[DFT-r2SCAN] Zr2Ta2C3(101) slab (C2/m): vacuum work function = 3.66 eV
[r2SCAN+rVV10] Sr3PtBO2N (P4/nmm), (111) surface: vacuum work function = 2.29 eV